When an In atom (with a share of the trapped electrons; neighbours O at 2.06, 2.09 and 2.13 Å; nearest metal Zn at 2.76 Å; 1.78 Å from the defect) at an O vacancy (charge 0; the missing O was bonded to 1 In and 2 Zn; nearest metals Zn at 1.6 Å, Zn at 1.7 Å, In at 1.8 Å, Zn at 2.8 Å and In at 3.0 Å) in amorphous mixed oxide of indium, gallium and zinc in the atomic proportions 1:1:4 is calculated with DFT-r2SCAN (remark: such values missed their lab check, which had only other elements; a learned potential made the glass; the sign means little, as η is near 1), the C_Q(¹¹⁵In) is -151 MHz and the asymmetry η_Q of the quadrupole coupling tensor is 0.98. When an In atom (bonded to 6 O; 3.80 Å from the defect) at an O vacancy with one H 2.3 Å away (charge -1; as H on metal; the missing O was bonded to 1 In and 2 Ga; the metals nearest to the vacant site are Ga at 1.7 Å, In at 1.7 Å, Ga at 2.2 Å, Zn at 3.2 Å and In at 3.2 Å) in amorphous mixed oxide of indium, gallium and zinc in the atomic proportions 2:1:1 is calculated with LAK on r2SCAN geometries (remark: such values missed their lab check, which had only other elements; a learned potential made the glass; it may ionize in a larger cell; metals trap two of the electrons, and in HSE06 such forms are almost never as stable as charge +1), the C_Q(¹¹⁵In) is -101 MHz. When an In atom (neighbours O at 2.02, 2.07, 2.17, 2.18 and 2.24 Å; nearest metal Ga at 3.08 Å; 3.07 Å from the defect) at an O vacancy (charge +2; the missing O was bonded to 1 In and 2 Ga; nearest metals Ga at 2.4 Å, In at 2.5 Å, Ga at 2.5 Å, In at 3.1 Å and Ga at 3.6 Å) in amorphous indium-gallium oxide (1:2 In:Ga) is calculated with LAK on r2SCAN geometries (remark: such values missed their lab check, which had only other elements; a learned potential made the glass; includes a lasting rearrangement of the glass), the C_Q(¹¹⁵In) is -236 MHz and the asymmetry η_Q of the quadrupole coupling tensor is 0.40. When an In atom (bonded to 6 O; 3.35 Å from the defect) at an O vacancy holding two H (charge 0; as two H on metals; the missing O was bonded to 3 In; nearest metals In at 2.2 Å, In at 2.3 Å, In at 2.4 Å, In at 3.2 Å and In at 3.2 Å) in glassy In₂O₃ is calculated with DFT-r2SCAN (remark: such values missed their lab check, which had only other elements; a learned potential made the glass), the C_Q(¹¹⁵In) is -144 MHz and the asymmetry η_Q of the quadrupole coupling tensor is 0.62. When an In atom (bonded to 5 O; 3.84 Å from the defect) at an O vacancy holding one H (charge +1; as H on metal; the missing O was bonded to 2 In and 1 Ga; nearest metals Ga at 1.8 Å, In at 2.1 Å, In at 2.6 Å, In at 3.2 Å and In at 3.7 Å) in amorphous In-Ga-Zn oxide (In:Ga:Zn = 3:1:1) is calculated with LAK on r2SCAN geometries (remark: such values missed their lab check, which had only other elements; a learned potential made the glass), the C_Q(¹¹⁵In) is 252 MHz. When an In atom (bonded to 6 O; 2.93 Å from the defect) at interstitial H (charge -1; as H on metal; nearest metals Zn at 1.6 Å, Zn at 1.6 Å, In at 2.9 Å, In at 2.9 Å and In at 3.2 Å) in amorphous indium-zinc oxide (1:1 In:Zn) is calculated with HSE06 on r2SCAN geometries (remark: such values missed their lab check, which had only other elements; a learned potential made the glass; usually not the lowest form at this charge; includes a lasting rearrangement of the glass; the sign means little, as η is near 1), the C_Q(¹¹⁵In) is 209 MHz. When an In atom (bonded to 5 O; to 6 O without the defect; 2.81 Å from the defect) at interstitial H (charge +1; as a hydroxyl; nearest metals Zn at 2.5 Å, Zn at 2.5 Å, Zn at 2.7 Å, Zn at 2.7 Å and In at 2.8 Å) in amorphous indium-zinc oxide (1:2 In:Zn) is calculated with DFT-r2SCAN (remark: such values missed their lab check, which had only other elements; a learned potential made the glass; the sign means little, as η is near 1), the C_Q(¹¹⁵In) is 298 MHz and the asymmetry η_Q of the quadrupole coupling tensor is 0.92. We ran DFT-r2SCAN on an In atom (bonded to 5 O; to 6 O without the defect; 3.75 Å from the defect) at an O vacancy holding two H (charge +2; as one H on metal and a hydroxyl; the missing O was bonded to 2 In and 1 Zn; nearest metals Zn at 1.9 Å, In at 2.3 Å, In at 2.5 Å, Zn at 2.7 Å and In at 3.4 Å) in amorphous indium-zinc oxide (5:1 In:Zn) (remark: such values missed their lab check, which had only other elements; a learned potential made the glass) and found that its C_Q(¹¹⁵In) is 189 MHz and its asymmetry η_Q of the quadrupole coupling tensor is 0.23. When an In atom (bonded to 5 O; 3.62 Å from the defect) at interstitial H (charge -1; as H on metal; nearest metals Zn at 1.7 Å, Zn at 1.8 Å, Zn at 2.2 Å, Zn at 2.7 Å and Zn at 2.7 Å) in amorphous indium-zinc oxide (1:5 In:Zn) is calculated with LAK on r2SCAN geometries (remark: such values missed their lab check, which had only other elements; a learned potential made the glass; usually not the lowest form at this charge), the C_Q(¹¹⁵In) is -181 MHz. We ran HSE06 on r2SCAN geometries on an In atom (neighbours O at 2.09, 2.10, 2.14, 2.17 and 2.49 Å; nearest metal Zn at 3.22 Å; 1.8 Å from the defect) at an O vacancy (charge +2; the missing O was bonded to 3 In; nearest metals In at 1.8 Å, In at 2.4 Å, In at 2.5 Å, In at 3.2 Å and In at 3.3 Å) in amorphous mixed oxide of indium, gallium and zinc in the atomic proportions 10:1:1 (remark: such values missed their lab check, which had only other elements; a learned potential made the glass) and found that its C_Q(¹¹⁵In) is -236 MHz and its asymmetry η_Q of the quadrupole coupling tensor is 0.37. When an In atom (bonded to 5 O; 3.98 Å from the defect) at interstitial H (charge +1; as a hydroxyl; nearest metals In at 2.6 Å, In at 2.6 Å, In at 2.7 Å, Zn at 2.8 Å and Zn at 2.9 Å) in amorphous indium-zinc oxide (2:1 In:Zn) is calculated with DFT-r2SCAN (remark: such values missed their lab check, which had only other elements; a learned potential made the glass), the C_Q(¹¹⁵In) is 315 MHz and the asymmetry η_Q of the quadrupole coupling tensor is 0.46. We ran LAK on r2SCAN geometries on an In atom (bonded to 5 O; 2.92 Å from the defect) at an O vacancy holding two H (charge +2; as one H on metal and a hydroxyl; the missing O was bonded to 3 In and 1 Ga; nearest metals In at 2.1 Å, Ga at 2.2 Å, In at 2.2 Å, In at 2.5 Å and In at 3.4 Å) in amorphous indium-gallium oxide (3:1 In:Ga) (remark: such values missed their lab check, which had only other elements; a learned potential made the glass) and found that its C_Q(¹¹⁵In) is 197 MHz.